Within r2SCAN, Sc2In3AlN6 (Fmmm) (+0.75% shear strain between [010] and [001]) is found to have an electron effective mass m* of 0.16 m_e.
AuScO<sub>2</sub> (P6<sub>3</sub>/mmc) was studied in PBEsol (remark: doubtful), where its electron effective mass m* equals 0.62 m_e.
Within r²SCAN+SOC, wurtzite MgTe (P63mc) (+3% biaxial strain in the (10-10) plane) is found to have an electron effective mass m* of 0.19 m_e.
Within r2SCAN, ScBiAl<sub>2</sub>O<sub>6</sub> (R3) (+2% biaxial strain parallel to (0001)) is found to have an electron effective mass m* of 0.61 m_e.
Hf2ZrTiS8 (P-42m) (at 10 GPa) was studied in PBE (remark: doubtful), where its electron effective mass m* equals 0.24 m_e.
Within PBE, K<sub>2</sub>LaScTe<sub>4</sub> (C2/m) (remark: doubtful) is found to have an electron effective mass m* of 0.61 m_e.
Within optB88-vdW, InAl<sub>3</sub>P<sub>2</sub>As<sub>2</sub> (P3m1) (with the lattice vectors of GaAl<sub>3</sub>P<sub>2</sub>As<sub>2</sub>) is found to have an electron effective mass m* of 0.34 m_e.
ordered Hf<sub>0.5</sub>Ti<sub>0.5</sub>Cl<sub>4</sub> (P2) was studied in r2SCAN (remark: doubtful), where its electron effective mass m* equals 5.27 m_e.
Within PBEsol, ordered Sn<sub>0.125</sub>Si<sub>0.875</sub>C (Pm) is found to have an electron effective mass m* of 0.35 m_e.
Within WC, MgLiP (P-62m) (remark: doubtful: the gap is so narrow that the bands may be inverted) is found to have an electron effective mass m* of 0.30 m_e.
Within PBE+D3(BJ), PbHgZn<sub>6</sub>S<sub>8</sub> (P3m1) (with the lattice vectors of CdHgZn<sub>6</sub>S<sub>8</sub>) is found to have an electron effective mass m* of 0.98 m_e.
CdZn4S5 (P3m1) (+2% biaxial strain in the (0001) plane, other dimensions held) was studied in r2SCAN, where its electron effective mass m* equals 0.21 m_e.
MgSnO<sub>2</sub> (P4mm) (with the lattice vectors of CdSnO<sub>2</sub>) was studied in LDA (VWN), where its electron effective mass m* equals 0.53 m_e.
YSc<sub>2</sub>AlN<sub>4</sub> (Cccm) was studied in PBEsol (remark: doubtful), where its electron effective mass m* equals 0.20 m_e.
La<sub>2</sub>ScAlO<sub>6</sub> (Fm-3m) was studied in PBE, where its electron effective mass m* equals 0.60 m_e.
Zn5S3Te2 (C2) (+1% uniaxial strain along [010]) was studied in PBEsol, where its electron effective mass m* equals 0.12 m_e.
Within r2SCAN, Sr2OCl2 (Cmmm) is found to have an electron effective mass m* of 0.62 m_e.
Within PBE, cubic perovskite PbHfO<sub>3</sub> is found to have an electron effective mass m* of 0.28 m_e.
ordered Ge<sub>0.75</sub>Si<sub>0.25</sub>O<sub>2</sub> (P2/m) was studied in PW91, where its electron effective mass m* equals 0.26 m_e.
cubic AlF<sub>3</sub> (-2% biaxial strain parallel to (001)) was studied in LDA, where its electron effective mass m* equals 0.57 m_e.
Within mBJ, Zn<sub>7</sub>S<sub>4</sub>Se<sub>3</sub> (R3m) is found to have an electron effective mass m* of 0.24 m_e.
ordered In<sub>0.5</sub>Al<sub>0.5</sub>Sb (P3m1) (uniaxial [11-20] strain of +1%) was studied in PBEsol, where its electron effective mass m* equals 0.04 m_e.
Within rev-vdW-DF2, NbVO5 (Cm) (-1.5% biaxial strain in the (001) plane) is found to have an electron effective mass m* of 1.48 m_e.
Within PBE, ordered In<sub>0.5</sub>Ga<sub>1.5</sub>O<sub>3</sub> (Cm) (external pressure of 12 GPa) is found to have an electron effective mass m* of 0.23 m_e.
CsCuMoS<sub>4</sub> (F-43m) was studied in PBEsol, where its electron effective mass m* equals 1.08 m_e.
SnGeTi2O8 (Pmmm) (-0.8% strain applied along the [001] axis) was studied in PBEsol, where its electron effective mass m* equals 0.53 m_e.
YSc<sub>4</sub>AlN<sub>6</sub> (C2) was studied in PBE (remark: doubtful), where its electron effective mass m* equals 0.26 m_e.
Within LAK, Mg<sub>2</sub>CdZn<sub>5</sub>O<sub>8</sub> (Cm) is found to have an electron effective mass m* of 0.26 m_e.
A two-dimensional (2D) nanosheet of PbI<sub>2</sub> was studied in PBE, where its electron effective mass m* equals 0.26 m_e.
A two-dimensional (2D) nanosheet of SiF<sub>4</sub> was studied in r²SCAN+SOC, where its electron effective mass m* equals 0.62 m_e.
A two-dimensional (2D) nanosheet of GeSb<sub>2</sub>STe<sub>3</sub> (+3% in-plane uniaxial strain perpendicular to the shortest lattice vector, other dimensions fixed) was studied in PBEsol, where its electron effective mass m* equals 0.14 m_e.
19H-SiC was studied in r2SCAN, where its electron effective mass m* equals 0.40 m_e. Measurements on SiC (phase not stated) find an electron mass of 0.6 m_e.